Si0.5Ge0.5(100) with Si–OH and Ge–H on every dimer, alternating between the two sides of the row, etch step (*Ge)2(*GeH)Si(OH) + H2O(g) → (*Ge)(*GeH)Si(OH)2 + *GeH (H2O breaking the Si-Ge back bond), at the Si that starts bonded to O at 1.66, Ge at 2.38, Ge at 2.39 and Ge at 2.46 Å, whose 2.39 Å bond breaks, 1.22 nm² cell; r2SCAN+rVV10 (remark: one random arrangement of the alloy); transition-state shift in the cell's outward dipole moment, referenced to the surface before the step: 0.23 e Å; Hirshfeld charge of the reacting Ge in the TS: -0.09 e; Hirshfeld charge of the reacting Si in the TS: 0.27 e; Hirshfeld charge of the reacting O in the TS: -0.13 e; Hirshfeld charge of the reacting H in the TS: 0.11 e; Δμ_⊥ per cell (initial surface → adsorbed products, outward positive): -0.01 e Å
In-Ga-Zn oxide (amorphous, 2:3:1 metal atomic ratio), O atom (bonded to 1 In, 1 Ga and 1 Zn; 3.01 Å from the defect) at an O vacancy (charge 0; the missing O was bonded to 3 In; nearest metals In at 1.4 Å, In at 2.1 Å, In at 2.2 Å, Ga at 3.1 Å and Zn at 3.3 Å); r²SCAN (remark: not checked against measurements; a learned potential made the glass; with the core hole its sign may differ); ΔE_B(O 1s, initial state) with respect to the pristine-film O average: -0.36 eV; initial-state chemical shift of the O 1s XPS binding energy from the same atom's defect-free value: -0.23 eV
H2O adsorbed on the (211) face of rhodium with an existing adlayer of 1.7 EtCp/nm², 1.78 nm² cell; RPBE//rev-vdW-DF2 (remark: the same calculation in rev-vdW-DF2 missed its lab check on clean surfaces); surface binding energy of the adsorbate, E_b (negative if bound): -0.14 eV
Co in place of Ti at the coincidence-lattice heterointerface of C54 TiSi2(001) and Si-terminated 3C-SiC(111), substituting on the most compressed Ti site, one solute atom per 0.59 nm², matched at 3:7 surface cells, rotated by 10.7°, SiC strained by 1.6% and 1%, with a the shortest axis and c the longest; r²SCAN (remark: not checked against measurements; an idealized interface, with no sites tried inside the SiC); solute binding energy relative to a substitutional site in bulk TiSi2, negative if bound: -0.23 eV
Si–O scission by H2F3⁻(aq) at the Si(OH)2-O linkage of the ring cluster Si(OH)2O(SiH2O)2 representing strained SiO2, 3 further explicit waters, etchant at 1 mol/L, associative path; PBE0-D3(BJ)/SMD//B3LYP-D4 (remark: this method missed its lab check); Gibbs free energy of association of the separated reactants into the reactant complex at 25 °C: 6.8 kJ/mol; ΔG‡(TS1) vs. separated reactants (Si–F formation + H transfer, 25 °C): 53.1 kJ/mol; ΔG(separated reactants → intermediate adduct) at 25 °C: 30.0 kJ/mol; ΔG(TS2, Si–O cleavage + H transfer) vs. separated reactants at 25 °C: 40.4 kJ/mol; Gibbs energy ΔG of the post-reactive complex relative to the reactants at infinite separation (25 °C): -6.4 kJ/mol
amorphous In-Ga-Zn oxide (In:Ga:Zn = 10:1:1), O atom (bonded to 3 In and 1 Zn; 3.96 Å from the defect) at an O vacancy (charge +2; the missing O was bonded to 4 In; nearest metals In at 2.1 Å, In at 2.2 Å, In at 2.5 Å, In at 2.7 Å and In at 3.0 Å); r²SCAN (remark: such values missed their lab check; a learned potential made the glass; includes a lasting rearrangement of the glass); C_Q (e²qQ/h) of ¹⁷O: -2.62 MHz; asymmetry parameter of the nuclear quadrupole interaction: 0.67
(110) twin boundary in monoclinic HfO2 with N substituted on an O site, charge -1, one solute atom per 1.15 nm²; r²SCAN (remark: not checked against measurements; no finite-size charge correction); energy change on moving the solute from a substitutional site in bulk HfO2 to the most stable segregation site: -0.06 eV
CuCl(110), ligand transfer Cl* + HBr → Br* + HCl, which hands Br to a top Cu atom (originally bonded to 3 Cl), 1.60 nm² cell; transition-state theory on HSE06-D3(BJ)//r2SCAN+rVV10 (remark: r2SCAN+rVV10 missed its lab check on barriers; a lower path may exist; the whole slab distorted, so it may not be the real surface); log10 of the rate per empty site in s⁻¹ for gas-phase reactant at 1 Torr crossing the barrier at 150 °C: 1.7; log10 of the rate per empty site in s⁻¹ for gas-phase reactant at 1 Torr crossing the barrier at 250 °C: 1.8; log10 of the rate per empty site in s⁻¹ for gas-phase reactant at 1 Torr crossing the barrier at 350 °C: 1.9; log10(k/s⁻¹) from the adsorbed state at 150 °C: 7.0; log10(k/s⁻¹) from the adsorbed state at 250 °C: 7.9; log10(k/s⁻¹) from the adsorbed state at 350 °C: 8.6
the gas-phase abstraction Rh(Me-amd)(CO)2 + F → Rh(CH3NC(CH3)NCH2)(CO)2 + HF, Me-amd: N,N'-dimethylacetamidinate; ωB97M-V//ωB97X-D3(BJ) (remark: this method missed its lab check on transition metals' reaction enthalpies); ΔH_rxn at 298 K: -203.6 kJ/mol; Gibbs free energy of reaction at 100 °C and 1 bar: -207.2 kJ/mol; Gibbs free energy of reaction at 200 °C and 1 bar: -208.6 kJ/mol; Gibbs free energy of reaction at 300 °C and 1 bar: -210.2 kJ/mol; Gibbs free energy of reaction at 400 °C and 1 bar: -211.8 kJ/mol
HfZrO4 (Pc), vacancy of O next to interstitial H, on the O site with 2 Hf + 2 Zr neighbours at a mean 2.19 Å, net spin 0 μB at charge -1 and 1 μB at charge -2, in a metastable form at charge -2; HISS (remark: the host also self-traps holes; such values missed their lab check); classical (Franck-Condon) emission energy for radiative hole capture at charge -2: 5.16 eV
α-cristobalite SiO2(101) with 4.9 single silanols per nm², band of the O-H stretch of weakly hydrogen-bonded OH bonded to Si (the higher in wavenumber of 2 such; 2 modes per cell) at the reacting site before the step O-SiMe3* + AlCl3 → O-AlCl2* + SiMe3Cl (earlier: SiMe3(NMe2) binds at O-H and loses NMe2 as HNMe2), 1.6 nm² cell; r2SCAN+rVV10 (remark: such values missed their lab check in r2SCAN+rVV10); min. harmonic freq. in the band: 3743 cm-1; harmonic frequency ω of the band's highest-frequency mode: 3760 cm-1
amorphous indium-gallium oxide (2:1 In:Ga), O atom (of a hydroxyl; neighbours In at 2.09 Å (which has 5 O), In at 2.14 Å (6 O), In at 2.55 Å (6 O); H at 0.992 Å; 0.99 Å from the defect) at interstitial H (charge +1; as a hydroxyl; nearest metals In at 2.5 Å, In at 2.5 Å, In at 2.8 Å, In at 3.0 Å and In at 3.1 Å); r²SCAN (remark: not checked against measurements; a learned potential made the glass; without the cell's charged background, about 0.2 eV higher per unit of positive charge; with the core hole its sign may differ); ΔE_B(O 1s, initial state) with respect to the pristine-film O average: 0.90 eV; initial-state chemical shift of the O 1s XPS binding energy from the same atom's defect-free value: 1.54 eV
hydroxylated bixbyite-phase In2O3(111) with 3.4 × 10¹⁴ bridging OH per cm², band of the rock of CH3 bonded to Si (mixed with the antisymmetric Si-C stretch of CH3 bonded to Si; the 3rd highest in wavenumber of 3 such; 2 modes per cell) at the reacting site after the step O-H* + SiMe3(NMe2) → O-SiMe3* + HNMe2, 1.8 nm² cell; GGA-PBEsol (remark: not checked against measurements; the product may have lower forms; rough, from few k-points); in-plane infrared intensity I_x + I_y per cell: 3.5 km/mol
amorphous indium-zinc oxide (2:1 In:Zn), In atom (with a share of the trapped electrons; neighbours O at 2.13, 2.13, 2.15 and 2.53 Å; nearest metal In at 2.84 Å; 2.26 Å from the defect) at an O vacancy holding one H (charge -1; as H on metal; the missing O was bonded to 4 In; nearest metals In at 2.0 Å, In at 2.2 Å, In at 2.3 Å, In at 2.6 Å and Zn at 3.5 Å); r²SCAN (remark: a learned potential made the glass; it may ionize in a larger cell; metals trap two of the electrons, and in HSE06 such forms are almost never as stable as charge +1); s-electron gain inside the atomic sphere vs. the same atom with no defect: 0.11
Cu (Fm-3m), solute Pd on the (111) surface, unreconstructed, with the A step (close-packed, with a square microfacet), on the vicinal (557) surface with terraces 12.4 Å wide, one Pd per 7.6 Å of step, with Pd as an adatom on the terrace, in an fcc hollow; GGA-PBEsol (remark: converged only to about 0.04 eV); WF shift vs. the pristine surface: -0.17 eV
In-Ga-Zn oxide (amorphous, 4:1:1 metal atomic ratio), O atom (bonded to 3 In and 1 Ga; 3.15 Å from the defect) at an O vacancy (charge +2; the missing O was bonded to 2 In and 1 Ga; nearest metals In at 2.5 Å, Ga at 2.6 Å, In at 2.6 Å, In at 3.2 Å and In at 3.5 Å); r²SCAN (remark: such values missed their lab check; a learned potential made the glass; the sign means little, as η is near 1); C_Q (e²qQ/h) of ¹⁷O: -2.41 MHz; asymmetry parameter of the nuclear quadrupole interaction: 1